Relaxed structures from a DFT study of cleavage through a sheet of interstitial H in the (111) plane of Ir (Fm-3m); 5.21 H per nm² or 1 per 3 primitive cells of the plane, neutral cell, cut between atomic planes 2.22 Å apart

They can include metastable forms, forms that only their symmetry keeps from distorting, and reference structures, such as a clean host or a free molecule. Many lattices were held, and may come from another functional. Learned potentials proposed many of the starting structures, and made any amorphous part.

A slab (21 Ir atoms), relaxed in r2SCAN with the first 3 atoms held:
21
Lattice="4.0766 -2.3536 0 4.0766 2.3536 0 0 0 25.8" pbc="T T F"
Ir 2.718 -1.569 12.907
Ir 1.359 0.784 12.907
Ir 4.076 0.784 12.907
Ir 2.718 -1.569 6.305
Ir 1.359 0.784 6.305
Ir 4.076 0.784 6.305
Ir 1.359 -0.785 8.475
Ir 4.076 -0.785 8.475
Ir 2.718 1.569 8.475
Ir 0 0 10.68
Ir 2.718 0 10.68
Ir 5.435 0 10.68
Ir 1.359 -0.785 15.134
Ir 4.076 -0.785 15.134
Ir 2.718 1.569 15.134
Ir 0 0 17.339
Ir 2.718 0 17.339
Ir 5.435 0 17.339
Ir 2.718 -1.569 19.51
Ir 1.359 0.784 19.51
Ir 4.076 0.784 19.51

A slab (1 H and 21 Ir atoms), relaxed in r2SCAN with the first 3 atoms held:
22
Lattice="4.0766 -2.3536 0 4.0766 2.3536 0 0 0 25.8" pbc="T T F"
Ir 1.358 0.784 12.907
Ir 4.076 0.784 12.907
Ir 6.794 0.784 12.907
Ir 2.717 -1.567 6.304
Ir 1.356 0.782 6.304
Ir 4.079 0.782 6.304
Ir 4.076 -0.785 8.475
Ir 2.717 1.568 8.474
Ir 5.435 1.568 8.475
Ir 0.001 0 10.681
Ir 2.717 -0.002 10.681
Ir 5.434 0 10.681
Ir 4.076 -0.785 15.132
Ir 2.717 1.568 15.124
Ir 5.435 1.568 15.132
Ir 2.717 -0.001 17.336
Ir 5.435 -0.001 17.336
Ir 4.076 2.353 17.336
Ir 2.717 -1.539 19.523
Ir 1.332 0.768 19.523
Ir 4.103 0.768 19.523
H 2.717 1.568 20.538

A slab (1 H and 21 Ir atoms), relaxed in r2SCAN with the first 3 atoms held:
22
Lattice="4.0766 -2.3536 0 4.0766 2.3536 0 0 0 25.8" pbc="T T F"
Ir 2.718 -1.569 12.907
Ir 1.359 0.784 12.907
Ir 4.076 0.784 12.907
Ir 2.715 -1.568 6.305
Ir 1.361 0.786 6.305
Ir 4.076 0.782 6.305
Ir 1.359 -0.785 8.475
Ir 4.076 -0.785 8.475
Ir 2.717 1.569 8.475
Ir 0 0 10.677
Ir 2.718 0 10.683
Ir 5.435 0 10.683
Ir 1.358 -0.785 15.131
Ir 4.076 -0.785 15.131
Ir 2.718 1.569 15.131
Ir 0 0 17.329
Ir 2.718 0 17.335
Ir 5.435 0 17.335
Ir 2.696 -1.557 19.529
Ir 1.38 0.797 19.529
Ir 4.076 0.759 19.529
H 0 0 20.529

A slab (1 H and 21 Ir atoms), relaxed in r2SCAN with the first 3 atoms held:
22
Lattice="4.0766 -2.3536 0 4.0766 2.3536 0 0 0 25.8" pbc="T T F"
Ir 2.718 -1.569 12.907
Ir 1.359 0.785 12.907
Ir 4.077 0.785 12.907
Ir 2.718 -1.565 6.301
Ir 1.36 0.784 6.311
Ir 4.079 0.783 6.303
Ir 4.074 -0.784 8.475
Ir 6.796 -0.783 8.475
Ir 5.436 1.568 8.475
Ir 0.002 0.001 10.681
Ir 2.717 0.002 10.682
Ir 5.435 -0.001 10.681
Ir 1.359 -0.781 15.131
Ir 4.081 -0.786 15.13
Ir 2.716 1.567 15.129
Ir 0.001 0 17.344
Ir 2.717 0 17.345
Ir 5.435 -0.001 17.344
Ir 4.076 0.787 19.495
Ir 6.794 0.782 19.495
Ir 5.433 -1.568 19.59
H 5.406 -1.561 21.173

A periodic cell of the crystal with a sheet of the guest (1 H and 21 Ir atoms), relaxed in r2SCAN with its height free:
22
Lattice="4.0766 -2.3536 0 4.0766 2.3536 0 -1.3589 0.7845 15.6415" pbc="T T T"
H 5.429 0.005 0.504
Ir 2.783 -1.525 1.171
Ir 1.354 0.707 1.171
Ir 4.001 0.83 1.17
Ir 1.353 -0.781 3.4
Ir 4.072 -0.779 3.4
Ir 2.709 1.575 3.398
Ir -0.004 0.005 5.613
Ir 2.713 0.003 5.613
Ir 5.432 0.003 5.608
Ir 2.714 -1.565 7.835
Ir 1.354 0.787 7.835
Ir 4.071 0.789 7.823
Ir 1.352 -0.78 10.051
Ir 4.071 -0.779 10.051
Ir 2.714 1.573 10.051
Ir -0.004 0.015 12.27
Ir 2.704 -0.002 12.27
Ir 5.441 -0.002 12.269
Ir 4.072 0.788 14.401
Ir 2.715 -1.566 14.519
Ir 1.356 0.787 14.519

A periodic cell of the crystal with a sheet of the guest (1 H and 21 Ir atoms), relaxed in r2SCAN with its height free:
22
Lattice="4.0766 -2.3536 0 4.0766 2.3536 0 -1.3589 0.7845 15.6022" pbc="T T T"
Ir 1.381 0.749 1.128
Ir 6.759 0.746 1.134
Ir 4.073 0.795 1.129
Ir 2.713 1.549 3.344
Ir 5.43 1.548 3.345
Ir 4.074 -0.805 3.351
Ir 2.714 -0.021 5.562
Ir 5.434 -0.021 5.562
Ir 4.074 2.331 5.562
Ir 1.356 0.764 7.782
Ir 4.074 0.765 7.782
Ir 6.79 0.762 7.783
Ir 4.075 -0.806 10.002
Ir 2.714 1.549 10.002
Ir 5.43 1.548 10.002
Ir 2.716 -0.021 12.214
Ir 5.435 -0.021 12.221
Ir 4.076 2.333 12.221
Ir 6.794 0.733 14.433
Ir 1.332 0.781 14.433
Ir 4.102 0.779 14.434
H 2.67 -0.041 15.598
